Crystal & Case & Functional & Remark & Result \\
\hline
bare GaAs(110) & surface As atom (bonded to H and 3 Ga; 0.6 Å below the adsorbate-free surface's top heavy atom) beside the adsorbed product of the step N2H4 → NHNH2* + H* (N2H4 dissociates at a bond to H), coverage 0.74 per nm² & r2SCAN on r2SCAN+rVV10 geometries & the product may have lower forms & Bader charge of As (ground state) -0.30 e; Bader charge of As (with the core hole, counting its charge) -0.38 e \\
AlAs & Te-H pair (Te$_{\mathrm{As}}$–H$_{\mathrm{i}}$), charge 0 & r2SCAN meta-GGA & - & Bader charge of As (one atom 6.1 Å from the defect's centre) -1.99 e \\